compound & case & theory & remark & segregation energy from the ninth to the top atomic layer, negative if favourable [eV] & E_seg(9→3), site below a dimer row, negative = favourable [eV] \\
\hline
H/Ge(001)-(2×1) & neutral Se atom on Ge's site, 1.28 nm² cell & RPBE//r2SCAN+rVV10 & r2SCAN+rVV10 missed its lab check; includes a rearrangement of the surface & -0.80 & -0.64 \\